{"formula": "4H-silicon carbide", "case": "carbon–sulfur complex (CSi–SC), 4H phase, S = 1/2 center at the C h site and Si k site, net charge +1 e, local symmetry close to Cs", "xc": "r²SCAN on HSE06 geometries", "net spin on all the C atoms [electrons]": 0.70, "net spin on all the S atoms [electrons]": 0.04, "net spin on all the Si atoms [electrons]": 0.25}